{"formula": "silicon carbide (SiC)", "sg": "No. 216", "case": "Li interstitial at the C-core Lomer dislocation, Burgers vector 1/2⟨110⟩, line along ⟨110⟩, glide plane (001), core structure: 5/7 ring, one defect per 12.3 Å of line", "xc": "r2SCAN", "remark": "the crystal between the cell's cores is strongly sheared", "distance from Li to its nearest atom (at the core, charge +1) [Å]": 2.13, "Löwdin charge of Li (at the core, charge +1) [e]": 0.79, "distance of its best site from the core's centre (charge +1) [Å]": 0.8, "excess Voronoi volume of its best site in the clean core (charge +1) [%]": 1.1}